{"formula": "MgNi4O8", "sg": "R-3m", "case": "P substituting for O (3-fold site), 1 in 16", "xc": "r2SCAN", "remark": "not the ground state", "lattice constant a [Å]": 5.722, "lattice constant c [Å]": 14.41, "mean distance from the doped site to its 3 nearest neighbours [Å]": 2.214, "change in volume per atom [%]": 1.459}
{"formula": "BaSrLa2N2Se2", "sg": "Pc", "xc": "r2SCAN", "hole mass (harmonic mean over directions) [m_e]": 1.662, "energy of mixing from BaLaNSe and SrLaNSe in the Pca21 structure [meV/atom]": 12.54}
{"formula": "(100) intermetallic NbPd8 surface", "sg": "I4/mmm", "case": "4.1 Å film", "xc": "r2SCAN", "surface energy [J/m2]": 1.95}
{"formula": "AsSeCl", "sg": "P3m1", "xc": "HSE06+D3(BJ)", "hole mass (harmonic mean over directions) [m_e]": 0.828, "shear modulus (Hill average) [GPa]": 21.38, "Young's modulus (Hill average) [GPa]": 53.21, "elastic constant C11 [GPa]": 98.63, "elastic constant C12 [GPa]": 26.53, "elastic constant C13 [GPa]": 14.12}
{"formula": "Ag2S (silver sulphide)", "sg": "P2_12_12_1", "xc": "PBEsol", "energy of formation [eV/atom]": -0.04, "expt.": "Ag2S (rhombic, P21/c): formation enthalpy -32 kJ/mol (298 K)"}
{"formula": "SnSi3", "sg": "P-4m2", "case": "neutral Si vacancy (site 3 of 5), 24-atom cell, Sn-rich", "xc": "PBEsol", "defect formation energy [eV]": 2.16}
{"formula": "Ti3ZnAl", "sg": "Cmcm", "case": "(110) surface, 7.6 Å film", "xc": "PBEsol", "surface energy [J/m2]": 2.10}
{"formula": "intermetallic RhSn4", "sg": "Ccce", "xc": "LDA", "remark": "doubtful: it includes the strain energy of another functional's geometry", "energy of formation [eV/atom]": -0.29}
{"formula": "intermetallic Y5Ir3", "sg": "P6_3/mcm", "case": "Ni_{Ir}, 1 in 12", "xc": "PBEsol", "substitution energy [eV]": 1.13}
{"formula": "Hg2Zn2OF6", "sg": "Fd-3m", "case": "neutral Zn vacancy, 44-atom cell, from the pure elements", "xc": "r2SCAN", "defect formation energy [eV]": 7.83}
{"formula": "intermetallic InSn5", "case": "thin film exposing the (010) face, about 14 Å thick ({110} on the underlying tetragonal axes), with Pb for the outermost Sn", "xc": "r2SCAN", "density of states within about 0.2 eV of the Fermi level [states/eV per atom]": 0.457}
{"formula": "(010) NiPS surface", "sg": "P2_1/c", "case": "10.9 Å film", "xc": "PBEsol", "density of states within about 0.2 eV of the Fermi level [states/eV per atom]": 0.336}